the gas-phase ligand exchange Ru(acac)2(CO)2 + BH3 → RuH(acac)(CO)2 + BH2OC(CH3)(CHC(CH3)(O)) (acac: acetylacetonate) was studied in ωB97X-D3(BJ), where its Ru-H distance (new bond, first product) equals 1.54 Å, its Ru–H Mayer bond order in the first product (new bond) equals 0.95, its q_Ru (Hirshfeld, product 1) equals 0.36 e, its length of the newly formed B–O bond in the second product equals 1.53 Å, its second-product Mayer bond order for the newly created B–O bond equals 1.58 and its Hirshfeld atomic charge of B in the second reaction product equals 0.06 e.
Within ωB97X-D3(BJ), the reactant adduct of the vapor-phase abstraction step RuH2(PF3)4 + NH2 → RuH(PF3)4 + NH3 (doublet) is found to have a Ru–H separation for the bond that undergoes scission in the reaction of 1.63 Å, a Mayer bond order of the reaction's scissile Ru–H bond of 0.82, a d(N–H) for the bond formed by the reaction of 2.67 Å and a nitrogen-hydrogen bond order from Mayer analysis for the bond that the reaction forms of 0.00.